DFT results

Crystal & System & Functional & Remark & Mole fraction (at the temperature where the vapor pressure is 1 Torr) \\
\hline
gaseous HgI2 in the saturated vapor over solid HgI2 & layer structure, SG P42/nmc, 8 f.u./primitive cell & rev-vdW-DF2 & this method missed its lab check on differences between like compounds; melting and decomposition are ignored; this functional's sublimation energies depend on the pseudopotentials & 1 \\
gaseous Zn2(C9H18NO)2(Et)2 in the saturated vapor over solid Zn2(C9H18NO)2(Et)2 (C9H18NO has SMILES CC1(C)CCCC(C)(C)N1[O-]) & molecular crystal, space group P$\bar{1}$, 1 formula unit per primitive cell, one ordered component of a disordered crystal & PBE0-D4//rev-vdW-DF2 & the same calculation in rev-vdW-DF2 missed its lab check on differences between like compounds; melting and decomposition are ignored; this method overstates metal-organics' vapor pressures, on average over tenfold & 1 \\
gaseous Ga2(C6H12NO)2(Me)4 in the saturated vapor over solid Ga2(C6H12NO)2(Me)4 (C6H12NO has SMILES CC([O-])=NC(C)(C)C) & molecular crystal, space group P-1, hypothetical packing copied from the Al analogue & r²SCAN-D4//rev-vdW-DF2 & the same calculation in rev-vdW-DF2 missed its lab check on differences between like compounds; melting and decomposition are ignored; this method overstates metal-organics' vapor pressures, on average over tenfold; a free molecule has an imaginary mode & 0.00067 \\